r2SCAN predicts that molybdenum substituting for gallium in rhombohedral perovskite lanthanum gallate (site fraction 1/8) has a lattice constant a of 5.566 Å, a lattice constant c of 13.39 Å, a mean distance from the doped site to its 6 nearest neighbours of 2.078 Å and a change in volume per atom of 1.592 %.

r2SCAN gives mercury substituting for cadmium in Cd2Mg2CsAs3 (space group Pmmm, orthorhombic) (site fraction 1/8) a substitution energy of 0.51 eV.

r2SCAN+rVV10 gives carbon substituting for sulfur in 1T-niobium disulfide (2.78% C-doped) (remark: doubtful: the cells may differ in a second way, such as a distortion that only some of them made, so their differences needn't come from the stated change) a density of states within about 0.4 eV of the Fermi level of 0.453 states/eV per atom.

r2SCAN gives Rb2BaSn2Se4 (space group C2/m) a mean electron mass of 0.32 electron masses.

PET-OMat-S (machine-learned potential) predicts that silver substituting for magnesium in ordered Mg0.25Cd0.5Hg0.25Te (space group Pm, monoclinic) (site fraction 1/4) has a substitution energy of 1.74 eV.

r2SCAN+rVV10 predicts that spinel nickel germanate has a calculated widest gap near the Fermi level of 2.189 eV and a calculated gap between filled and empty levels of 2.189 eV.

PBEsol predicts that a freestanding sheet of ordered Sb2S0.5Te2.5 has an ionization potential of 4.85 eV.

r2SCAN predicts that neutral nitrogen in an interstitial position in Pd9VTa2 (space group P4/mmm, tetragonal) (24-atom supercell) (remark: not the ground state; doubtful: the average over energy may be far from the value at the Fermi level itself, and can even change the other way) has a density of states within about 0.4 eV of the Fermi level of 0.559 states/eV per atom.

TASK predicts that a neutral Cd vacancy (next to 2 S and 2 Se) in Cd4S3Se (space group P-4m2) (32-atom cell) (remark: doubtful: the moment doesn't fit the electron count, so bands are partly filled on this k-mesh) has a calculated widest gap near the Fermi level of 2.365 eV and a calculated gap between filled and empty levels of 0.000 eV.

PBEsol gives a neutral Sc-on-Ga antisite in ScPt2Zn2Ga2 (space group R-3m) (28-atom cell) a density of states within about 0.4 eV of the Fermi level of 0.434 states/eV per atom.

LDA predicts that a neutral vacancy on the arsenic sublattice (site 2 of 3) in Al6GaP4As3 (space group R3m, rhombohedral) (42-atom supercell) (remark: doubtful: the moment doesn't fit the electron count, so bands are partly filled on this k-mesh) has a calculated widest gap near the Fermi level of 0.659 eV and a calculated gap between filled and empty levels of 0.000 eV.

PBEsol predicts that GaFeV2 (space group Ama2, orthorhombic) has a volume of 12.2 Å³ per atom.

PBEsol gives a neutral vacancy on the scandium sublattice (site 1 of 3) in GaRh3Sc2 (space group P-3m1, trigonal) (relative to the pure elements, supercell of 36 atoms) a defect formation energy of 3.73 eV.

r2SCAN predicts that a neutral vacancy on the oxygen sublattice (6-fold site) in Sn2LaBa3O9 (space group P-3m1, trigonal) (30-atom supercell) has a density of states within about 0.4 eV of the Fermi level of 0.000 states/eV per atom.

r2SCAN predicts that a (100)-oriented surface of NiNbAs (space group Pnma, orthorhombic) (9.4 Å thin film) has a work function of 4.93 eV.

r2SCAN predicts that a (001)-oriented surface of barium sulfate (BaSO4) (space group Pnma, orthorhombic) (7.1 Å thin film) has a calculated smallest direct gap of 6.075 eV.